Computed values

Q: What does MS0 give for Bi4Pd8AgY3 (I4/mmm, No. 139) (remark: doubtful: it includes the strain energy of another functional's geometry)?
A: The energy of formation is -0.5 eV/atom.

Task: estimate the HSE06 result for Ba4Au3 (P-1).
Answer: computed band gap 0.0 eV

Task: estimate the r2SCAN+rVV10 result for Ca substituting for In in Bi2Te3-type In2Te3 (R-3m) (1 in 14) (remark: doubtful: the cells may differ in a second way, such as a distortion that only some of them made, so their differences needn't come from the stated change).
Answer: substitution energy -2.1 eV

Q: What does HISS give for Pd3Pt3Ti2 (P6_3/mmc, No. 194)?
A: The density of states within about 0.4 eV of the Fermi level is 0.175 states/eV per atom.

Q: What does optB88-vdW give for Ti2NbSn (Ama2)?
A: The density of states within about 0.4 eV of the Fermi level is 1.393 states/eV per atom.

Task: estimate the PBEsol result for a neutral N(i) center in Ni4PdV (F-43m, No. 216) (24-atom simulation cell).
Answer: density of states within about 0.4 eV of the Fermi level 1.024 states/eV per atom

Q: What does LDA (VWN) give for an In(Sn) center in SnRh2Y (I4/mmm, No. 139) (1 out of 8)?
A: The density of states within about 0.4 eV of the Fermi level is 0.455 states/eV per atom.

Task: estimate the PBEsol+DMFT result for As substituting for S in Rb2NiS2 (Immm) (6.25% As).
Answer: largest lasting moment of a d shell in the paramagnet 0.230 μB and largest instantaneous moment of a d shell 0.955 μB

Task: estimate the PET-OMat-S (machine-learned potential) result for a neutral Pb interstitial in Pb2CdSSe2 (I4mm) (30-atom cell, from the pure elements).
Answer: defect formation energy 2.5 eV

Task: estimate the vdW-DF2 result for a Pb(Ti) center (next to 6 N) in Al2Ti5CN2 (R-3m, No. 166) (1 out of 20).
Answer: density of states within about 0.4 eV of the Fermi level 0.477 states/eV per atom

Q: What does PBEsol give for the (110) CuTiHf surface (P4/nmm, No. 129) (t_film = 6.5 Å)?
A: The work function is 4.0 eV.

Task: estimate the HISS result for the (110) Zr4HfC5 surface (I4/mmm, No. 139) (t_film = 7.0 Å).
Answer: computed band gap 0.0 eV